DFT results

HSE06 hybrid DFT gives a neutral Cu vacancy (site 1 of 4) in Cu8In3Sn (Cm) (36-atom cell) a density of states N(E) averaged over approximately E_F ± 0.4 eV of 0.190 states/eV per atom.
r2SCAN meta-GGA gives hexagonal Hf4GeC2Bi (P-6m2) a density of states N(E) averaged over approximately E_F ± 0.4 eV of 0.398 states/eV per atom.